non-crystalline In-Ga oxide of metal composition In:Ga = 2:1, Ga atom (with a share of the trapped electrons; neighbours O at 1.90, 1.91 and 1.99 Å; nearest metal In at 2.60 Å; 4.14 Å from the defect) at interstitial H (charge -1; as a hydroxyl; nearest metals In at 2.4 Å, In at 2.5 Å, In at 2.6 Å, Ga at 2.8 Å and In at 3.1 Å) by r²SCAN (remark: a learned potential made the glass; the structure isn't a minimum in HSE06; it may ionize in a larger cell; metals trap two of the electrons, and in HSE06 such forms are almost never as stable as charge +1) => ns(defect) − ns(no defect) within the same atom's sphere 0.13
a-Ga-Zn-O (Ga:Zn = 1:5) containing an H_i defect, charge -1, H coordinated by 2 Zn (1.64 Å, 1.70 Å), nearest-neighbour O of H at 2.56 Å by r²SCAN (remark: a learned potential made the glass; this method's wavenumbers just missed their lab check) => frequency of the highest harmonic H mode 1548 cm⁻¹, Bader charge of H -0.43 e
free-standing GeO₂ in the rutile structure (P42/mnm, (101) slab, thickness = 6 cation layers), 2 adsorbed HCl per face in a 2×1 cell (46 Å²) by r²SCAN+rVV10 (remark: not checked against measurements) => mean cation Bader charge QB in cation layer 1 from the surface, averaged over the upper and lower faces 2.48 e, mean cation Bader charge QB in cation layer 2 from the surface, averaged over the upper and lower faces 2.59 e, mean cation Bader charge QB in cation layer 3 from the surface, averaged over the upper and lower faces 2.59 e
amorphous Si₃N₄ with 4.3×10¹⁴ cm⁻² NH₂ and 4.3×10¹⁴ cm⁻² NH, reaction B2H6 → B2H6* (in which its B-H bond parts), 1.16 nm² supercell by r²SCAN+rVV10 (remark: its edge-sharing tetrahedra may be unusually reactive; one patch of a glass that a learned potential made; other bonds change too; the slab has a lower form) => length of the B-N bond created by the reaction, measured in the product 1.60 Å
Br⁻ + BClBr⁺ ion-pair channel of gas-phase BClBr₂ under electron impact by PBE0-D3(BJ)//ωB97X-D3(BJ) (remark: not checked against measurements) => reaction threshold energy from thermochemistry at 0 K 8.27 eV
the aqueous reaction Si(NH2)3(OSiH3) + H3PO4 → Si(NH2)3(OP(O)(OH)2) + SiH3(OH), undissociated molecules at 1 mol/L in pure water, no explicit solvent by PBE0-D3(BJ)/SMD//B3LYP-D4 (remark: checked against only a few measurements) => ΔG_rxn at 25 °C -32.3 kJ/mol
SrPtSn (space group Pnma), r2SCAN structure, axes b < a < c by r²SCAN+SOC => average Fermi velocity 5.18 ×10⁵ m/s
sinoite (disilicon dinitride oxide), Ti_Si center by r²SCAN with HSE06 band edges (remark: this method missed its lab check) => highest stable charge state 0.00 e, lowest stable charge state -3 e
surface reaction IrF_ad → Ir_ad + F_ad on Si/Ir(111) (Si precoverage 16.5 atoms nm⁻²), surface cell area 1.03 nm² by rev-vdW-DF2 (remark: this method puts whole depositions too far uphill; the surface itself rearranges; the layer rearranges into a lower form than its reference; the layer has a lower arrangement that the search missed; the layer is metastable) => reaction energy with each species adsorbed separately -1.53 eV
alpha-cristobalite SiO₂ (101) surface, single silanol coverage 4.9 /nm², reaction O-InMe2* + H2O → O-InMe(OH)* + CH4 (co-reactant's ligand exchange; following O-H* + InMe3 → O-InMe2* + CH4; the grafted In is bonded to one O and one OH of the surface), 1.63 nm² surface cell by r²SCAN+rVV10 => Bader charge of reacting In (TS) 1.66 e, Bader charge of reacting C (TS) -0.46 e
titanium diboride (space group P6/mmm), dissolved Si, element-rich limits at μi = μi(pure element) or where a vacancy formation energy reaches zero, other compounds neglected by optB86b-vdW on r²SCAN geometries (remark: the same calculation in r2SCAN missed its lab check; may not be converged with the cell's size; this route is in doubt) => Q (V_Ti mechanism, equilibrium, Ti-rich, from the most stable site) 14.01 eV, equilibrium Ea for Ti-vacancy-assisted diffusion from the ground-state site, B-rich 6.08 eV
solid Sr(thd)2(thf)4, molecular crystal, space group C2/c, 2 formula units per primitive cell by rev-vdW-DF2 => Sr-O bond length (avg.) 2.595 Å, nearest C–H distance between neighboring molecules 2.79 Å, intermolecular d_min(H···H) 2.25 Å, intermolecular d_min(C···C) 3.57 Å